Q: What does PBEsol give for ordered Ge1.5Si2.5C3 (space group Cm, No. 8)?
A: The near-Fermi-level density of states (DOS, window half-width ≈ 0.4 eV) is 0.123 states/eV per atom.

Task: estimate the r²SCAN result for platinum on the ruthenium site (Pt_{Ru}) in Ru2Co3Cu5 (space group P-6m2, No. 187) (dopant: Pt, 25%).
Answer: near-Fermi-level density of states (DOS, window half-width ≈ 0.4 eV) 0.637 states/eV per atom, spin polarisation near the Fermi level -12.94 %, net μ_spin per cell 10.66 μ_B and largest on-site spin moment 1.999 μ_B

Q: What does SOGGA give for CuSn2 (space group Fm-3m, No. 225) (remark: doubtful)?
A: The near-Fermi-level density of states (DOS, window half-width ≈ 0.4 eV) is 0.498 states/eV per atom.

Task: estimate the HSE06 result for As substituting for Al in AlB2 (space group P6/mmm) (1 in 18).
Answer: near-Fermi-level density of states (DOS, window half-width ≈ 0.4 eV) 0.102 states/eV per atom